Calculated properties

Al(C2H5)3* + TaCl5* → Al(C2H5)3Cl* + TaCl4* on Al3Ta(110) (Al termination) | rev-vdW-DF2 (remark: this method puts whole depositions too far uphill; the program warned about an electronic state) | reaction energy (each species adsorbed separately): -0.67 eV
amorphous In-Ga-Zn oxide (In:Ga:Zn = 1:2:1), In atom (neighbours O at 2.00, 2.10, 2.16, 2.17 and 2.27 Å; nearest metal Zn at 3.10 Å; 4.78 Å from the defect) at an O vacancy holding one H (charge 0; as H on metal; the missing O was bonded to 1 In and 2 Ga; nearest metals Ga at 1.9 Å, Ga at 1.9 Å, Zn at 3.0 Å, Ga at 3.1 Å and Ga at 3.2 Å) | LAK on r²SCAN geometries (remark: not checked against measurements; a learned potential made the glass; the isotropic part lacks core polarization; this form is never the stable one in HSE06) | isotropic ¹¹⁵In hyperfine coupling: 246 MHz | principal ¹¹⁵In hyperfine value (smallest in size): 239 MHz | principal ¹¹⁵In hyperfine value (middle in size): 239 MHz | principal ¹¹⁵In hyperfine value (largest in size): 261 MHz
otherwise H-passivated Si(110) surface, reaction SbH3(g) → SbH2* + H* (dissociative adsorption) at two bonded surface atoms (bare Si and bare Si), surface supercell of 1.25 nm² | transition-state theory on HSE06-D3(BJ)//r²SCAN+rVV10 with a ωB97M-V cluster correction (remark: r2SCAN+rVV10 missed its lab check on barriers) | log10 of the rate of crossing the barrier in s⁻¹ (from the gas at 1 Torr, per free site, 400 °C): 3.6 | log10 of the rate of crossing the barrier in s⁻¹ (from the gas at 1 Torr, per free site, 600 °C): 3.3 | log10 of the rate of crossing the barrier in s⁻¹ (from the gas at 1 Torr, per free site, 800 °C): 3.1 | log10 of the rate of crossing the barrier in s⁻¹ (from the gas at 1 Torr, per free site, 1000 °C): 3.0 | log10 of the rate constant of crossing the barrier in s⁻¹ (from the adsorbed state, 400 °C): 10.3 | log10 of the rate constant of crossing the barrier in s⁻¹ (from the adsorbed state, 600 °C): 10.8
wurtzite GaN alloyed with Y at 4.17% of the cation sites, zero pressure, one Ga46Y2N48 SQS | r²SCAN+rVV10 (remark: not checked against measurements) | longitudinal sound speed along c at open circuit: 7.87 km/s
a 4-atom Ru cluster on Ta(110), lowest form found, unreacted with the surface | RPBE (remark: the same calculation in r2SCAN+rVV10 missed its lab check) | binding energy per atom against isolated adatoms (positive if bound): -0.14 eV | energy to detach one atom as an isolated adatom: -0.12 eV | energy per atom relative to the bulk metal: -0.29 eV | binding energy per atom against free atoms (positive if bound): 6.27 eV | energy to split into adsorbed clusters of 2 and 2 atoms: -0.01 eV
HfO2 [Pca21, orthorhombic], Br hopping between interstitial positions, path: the lowest for long-range travel along one line, charge +1 | DFT-r2SCAN (remark: not checked against measurements) | migration barrier: 1.04 eV
a-In-Ga-O (cation ratio In:Ga = 2:1), O atom (bonded to 2 In and 1 Ga; 3.71 Å from the defect) at interstitial H (charge +1; as a hydroxyl; nearest metals Ga at 2.4 Å, In at 2.7 Å, Ga at 2.8 Å, Ga at 3.0 Å and In at 3.2 Å) | HSE06 on r²SCAN geometries (remark: such values missed their lab check; a learned potential made the glass) | quadrupole coupling C_Q of ¹⁷O: 5.37 MHz
H2PO4⁻ attack on a TaO(OH)2-OTaO(OH)2 cluster representing Ta2O5 with Ta–O bond rupture in aqueous medium, 1 M etchant, 3 extra explicit solvent waters, competing path to the lowest found, bond from metal to incoming group forms first | LC-ωPBE-D3(BJ)/SMD//B3LYP-D4 (remark: this method missed its lab check; rough, as a constrained structure stands in for a saddle; the metal has fewer neighbors than in many solids, so may react far more easily than its film; the metal may hold too few waters; ωB97M-V's barriers on metals are below measured ones; forms with a further bridge, which can be much lower, were left out) | Gibbs energy barrier at 25 °C (largest rise from the reactants or any minimum reached first): 75.0 kJ/mol
Al [Fm-3m, cubic], cleavage along a (111) plane doped with Ti at Al sites, 3.63 Ti atoms/nm² (1 per 4 primitive surface cells), charge-neutral supercell, cleaved between atomic layers 2.30 Å apart | RPBE on rescaled r²SCAN geometries (remark: not checked against measurements; may be of another magnetic state) | relaxed work of separation (both faces together): 1.704 J/m²
Cu2O(100) with 5.6 bridging OH/nm² (model of native copper oxide), reaction Ru(C6H6)(chd) → C12H13Ru* + H* (by C-H scission, and then H2O leaves to the gas, taking the surface's OH with it; Ru(C6H6)(chd) = (benzene)(1,3-cyclohexadiene)ruthenium), 1.43 nm² supercell, gas pressure 10 Pa | transition-state theory on rev-vdW-DF2//r²SCAN+rVV10 (remark: not checked against measurements) | Arrhenius activation energy of desorption of the gaseous product (250 °C): 0.51 eV | log10 of the rate constant of desorption of the gaseous product in s⁻¹ (250 °C): 10.7
gas-phase electron-impact dissociative ionization C2F5I + e⁻ → F⁺ + CF2ICF2 + 2e⁻, parent molecule: pentafluoroiodoethane | CCSD(T)//ωB97X-D3(BJ) | thermochemical threshold energy at 0 K: 22.58 eV
interstitial H in amorphous Ga2O3, mean over sites | HISS (remark: a learned potential made the glass; not checked against measurements; leaves out levels buried in the valence band, so may be too shallow; some of its traps are shallow in r2SCAN, and may ionise in a larger cell) | filled Kohn-Sham defect level relative to the conduction band minimum (charge -1, as a hydroxyl beside two trapped electrons): -2.68 eV
clean tungsten (110) surface, reaction HfCp(NMe2)3 → C11H22HfN3* + H* (by C-H scission; HfCp(NMe2)3 = (cyclopentadienyl)tris(dimethylamido)hafnium) at a full inhibitor layer of benzotriazole (bound by benzotriazole → C6H5N3*; 2.0 per nm²), 1.48 nm² supercell, gas pressure 10 Pa | transition-state theory on r²SCAN+rVV10 (remark: not checked against measurements; a product has no bond to the surface, and might desorb; an unconfirmed saddle; assumes that the H is carried off; with estimated vibrations) | log10 of the net rate per site in s⁻¹, ignoring competing reactions (150 °C): -4.9 | log10 of the net rate per site in s⁻¹, ignoring competing reactions (250 °C): -5.4 | log10 of the net rate per site in s⁻¹, ignoring competing reactions (350 °C): -5.6
gaseous WFCl3, name: trichlorofluorotungsten | binary-encounter-Bethe (BEB) theory on Hartree-Fock orbitals with an ωB97M-V threshold (remark: not checked against measurements; Hartree-Fock's electronic state may differ from DFT's) | total electron-impact ionization cross section at 10 eV: 0.207 Å² | total electron-impact ionization cross section at 12 eV: 0.509 Å² | total electron-impact ionization cross section at 15 eV: 1.42 Å² | total electron-impact ionization cross section at 20 eV: 4.55 Å² | total electron-impact ionization cross section at 30 eV: 9.05 Å² | total electron-impact ionization cross section at 50 eV: 12.9 Å²
single Mo adatom at a close-packed step on Mo(110) with Mg in every other edge site | r²SCAN+rVV10 (remark: this method missed its lab check on barriers; the adatom is metastable, as it's lower once it enters or rearranges the surface; the slab's magnetism may be an artefact; the added element's arrangement is assumed) | hopping barrier on the upper terrace: 0.614 eV | hopping barrier along the step's foot: 0.961 eV | barrier for descending the step by a hop, from its upper edge: 2.089 eV | Ehrlich-Schwoebel barrier by a hop (descent saddle less terrace saddle): 1.758 eV | barrier for descending the step by exchange, from its upper edge: 0.549 eV | Ehrlich-Schwoebel barrier by exchange (descent saddle less terrace saddle): 0.218 eV
gaseous MoCp(allyl)(CO), name: (allyl)(carbonyl)(cyclopentadienyl)molybdenum | ωB97M-V//ωB97X-D3(BJ) (remark: a ground state's spin is unsure) | change in the cation's energy on relaxing from the neutral's geometry: -0.64 eV | change in the anion's energy on relaxing from the neutral's geometry: -0.27 eV
gas-phase reaction AuMe(PH3) → AuMe + PH3 | a collision-limit estimate on CCSD(T)//PBE0-D3(BJ) (remark: not checked against measurements) | log10 of an upper bound on the high-pressure rate constant in s⁻¹ (200 °C): 1.9 | log10 of an upper bound on the high-pressure rate constant in s⁻¹ (300 °C): 4.6 | log10 of an upper bound on the high-pressure rate constant in s⁻¹ (400 °C): 6.4
gaseous Zn(iPr), name: isopropylzinc | ωB97M-V//ωB97X-D3(BJ) | change in the cation's energy on relaxing from the neutral's geometry: -0.13 eV | change in the anion's energy on relaxing from the neutral's geometry: -0.03 eV
formation of the PS⁺/S⁻ ion pair in electron collisions with free PS2 molecules | ωB97M-V//ωB97X-D3(BJ) (remark: not checked against measurements) | thermochemical threshold energy at 0 K: 8.84 eV
reaction SiH2N(C(CH3)(NCH3))(CH3)* → Me-amd* + SiH2* on Sc/Si-terminated ScSi(010) (axes c < a < b), Me-amd: N,N'-dimethylacetamidinate | harmonic transition-state theory on optB88-vdW//rev-vdW-DF2 (remark: the same calculation in rev-vdW-DF2 missed its lab check on barriers; the program warned about an electronic state) | log10 of the forward rate constant in s⁻¹ (200 °C): 12.5 | log10 of the forward rate constant in s⁻¹ (300 °C): 12.5 | log10 of the forward rate constant in s⁻¹ (400 °C): 12.6 | log10 of the backward rate constant in s⁻¹ (300 °C, per site at unit coverages): 4.0
zinc-blende SiGe [F-43m, cubic], vacant Si site, an ordered alloy, charge +1, spin 1/2, about C3v symmetry, nucleus: Si with 4 Ge at 2.40 Å, 4.68 Å from the atom with the most spin, mean of 3 alike | DD-PBE0 on HSE06 geometries (remark: sensitive to the k-mesh; the isotropic part lacks core polarization) | isotropic ²⁹Si hyperfine coupling a: 2.33 MHz | axial ²⁹Si hyperfine coupling b (A∥ = a + 2b): -0.41 MHz
surface-bound NH on the mixed Al/Ir-terminated (110) plane of IrAl, A = 1.02 nm² | RPBE//rev-vdW-DF2 (remark: not checked against measurements) | mean formation energy per adsorbate (1.0 per nm², against NH3(g) and H2(g)): 0.40 eV | mean formation energy per adsorbate (3.9 per nm², against NH3(g) and H2(g)): 0.42 eV | mean formation energy per adsorbate (5.9 per nm², against NH3(g) and H2(g)): 0.39 eV | mean formation energy per adsorbate (7.8 per nm², against NH3(g) and H2(g)): 0.43 eV
amorphous Si2N2O, reaction Si-O + H2 → Si-H + H-O of one molecule with one Si-O bond, at one 1.64 Å bond picked as typical, with the attacked Si bonded to 1 O and 3 N, and the leaving O to 2 Si at an angle of 157° to the bond | r²SCAN+rVV10 (remark: barely checked against measurements; a learned potential made the glass; probably about 0.2 eV too low, to judge by coupled cluster on molecules) | transition-state energy (relative to the free gas and the empty glass): 2.84 eV | activation barrier (from the molecule's lowest state beside the bond): 2.77 eV
unsupported 6-cation-layer (001) slab cleaved from ferroelectric o-HfO2 (Pca21), c as the polar axis, (1×2) cell, adsorbates: 2 OH⁻ (positive face) and 2 H⁺ (negative face), defects per 52 Å² cell: 2 In_Hf and 1 V_O, dopant site: outermost cation layer at the positive polar face | PBEsol on r²SCAN+rVV10 geometries (remark: the same calculation in r2SCAN+rVV10 missed its lab check; includes a lasting rearrangement of the host) | segregation energy from the film's middle (negative if favorable): -0.176 eV per In
WC [P-6m2, hexagonal], freestanding (0001) thin film (t = 0.43 nm), 3 atomic layers, W-terminated on both sides, T = 300 K, transport along [11-20] | DFT-r2SCAN (remark: not checked against measurements) | ballistic conductance per width: 2.64 G₀/nm | ballistic conductance per cross-sectional area: 0.480 ×10¹⁵ S/m² | ratio to the bulk's ballistic conductance per area: 1.81 | ratio to the bulk's conductivity (at the same constant relaxation time): 2.10
O-vacancy defect near the interface of an amorphous HfO2 film on amorphous InGa3Zn2O8, z = 5.0 Å into a-InGa3Zn2O8 (z = 0 at interface 1), bonding neighbors: 2 Ga, 1 Zn | DFT-HSE06 (remark: one site in one model; shallow levels aren't counted; includes a wider rearrangement of the stack; a lower structure may be missing) | stable charge across the gap of amorphous InGa3Zn2O8: 2 e
amorphous InGaZnO_x (In/Ga/Zn molar ratio 4/1/1), Ga atom (with a share of the trapped electrons; neighbours O at 1.81, 1.87 and 1.93 Å; nearest metal In at 2.90 Å; 1.49 Å from the defect) at an O vacancy (charge 0; the missing O was bonded to 3 In and 1 Ga; nearest metals Ga at 1.5 Å, In at 1.8 Å, In at 2.3 Å, In at 2.8 Å and In at 3.8 Å) | r²SCAN ΔSCF (remark: not checked against measurements; a learned potential made the glass) | core-level Ga 2p binding-energy shift (relative to its element's mean in the defect-free film): -0.24 eV
clean (010) face of orthorhombic NiSi (Pnma, shortest axis b), Si atom (bonded to 3 H and N) of intact adsorbed trisilylamine, surface coverage 0.89 nm⁻² | RPBE ΔSCF on r²SCAN+rVV10 geometries (remark: not checked against measurements; the thin slab distorts; the surface is metastable, as it has a lower form; partly dissociated, with a bond stretched by over 18%; at best metastable, as a reacted form is lower) | core-level Si 2p3/2 binding-energy shift (relative to Si bonded to 3 H and N in gaseous SiH3(NSi2H6), after adding the adsorbate-free surface's work function): -1.24 eV
dissociative electron ionisation of isolated GeH(GeH3) (products: GeH, GeH3⁺, 2 e⁻) | CCSD(T)//ωB97X-D3(BJ) (remark: not checked against measurements) | thermochemical threshold energy at 0 K: 10.30 eV
rock-salt ScSb [Fm-3m], r2SCAN structure | LAK + Boltzmann transport with a constant relaxation time (remark: the same calculation in r2SCAN missed its lab check on Hall coefficients for a constant mean free path; without dispersion, so weakly bound layers or chains may lie too far apart; the mean Hall coefficient's sign depends on the scattering that is assumed) | ordinary weak-field Hall coefficient at 295 K (negative if electron-like): 5.79 ×10⁻¹⁰ m³/C
gaseous SiH3Cl | PBE0-D3(BJ) | Si-H distance: 1.48 Å | Si-Cl distance: 2.06 Å
gas-phase dissociative electron attachment e⁻ + NHEt → CH2=NH + CH3⁻, parent molecule: ethylaminyl radical | CCSD(T)//ωB97X-D3(BJ) (remark: not checked against measurements) | thermochemical threshold energy at 0 K: 0.76 eV